First-principles data

Si, gold–nitrogen complex (Au_{Si}–N_{Si}), charge +1, spin 1/2, about C1 symmetry, nucleus: Si with 4 Si at 2.35 to 2.36 Å, 7.84 Å from the atom with the most spin | r²SCAN on HSE06 geometries (remark: the isotropic part lacks core polarization) | ²⁹Si a_iso -18.5 MHz | ²⁹Si anisotropic hyperfine parameter b (with A∥ = a + 2b) -4.27 MHz